Computed values

Si: the Si(001) surface with 1 P and 1 H added, and 3 Si removed, structure 68e887 by PBEsol → E − E_initial -0.40 eV